Calculated properties

When O12 Rh2 Y5 in C2/m is calculated with DFT-r2SCAN, the magnetic moment on the rhodium atom is 0.70 μB.
When C9H16CuN2O7 in P-1 is calculated with r²SCAN+rVV10, the magnetic moment on the copper atom is 0.67 μB.
We ran r²SCAN+U on K3PuSi2O7 in Cmcm and found that its magnetic moment on the plutonium atom is 4.43 μB.
When CsMn(HSO4)(SO4)·2H2O in P1 is calculated with r²SCAN+U, the magnetic moment on the manganese atom is 4.25 μB.
When Co1 Fr2 Mn1 S4 in Fddd is calculated with r²SCAN+rVV10, the magnetic moment on the cobalt atom is 2.39 μB, the magnetic moment on the manganese atom is -3.11 μB and the magnetic moment on the sulfur atom is 0.15 μB.
When Fe1 Nb1 in Pm-3m is calculated with DFT-r2SCAN, the magnetic moment on the niobium atom is -0.43 μB and the magnetic moment on the iron atom is 1.85 μB.
We ran r²SCAN+U on B2 Ba1 Cr1 O6 in P-1 and found that its magnetic moment on the chromium atom is 1.78 μB.
We ran DFT-r2SCAN on Mo1 Ru2 V3 in P4/mmm and found that its magnetic moment on the molybdenum atom is -0.08 μB and its magnetic moment on the ruthenium atom is -0.10 μB.
We ran r²SCAN+U on Ce1 F8 La1 Na2 in I-4m2 and found that its magnetic moment on the cerium atom is 0.95 μB.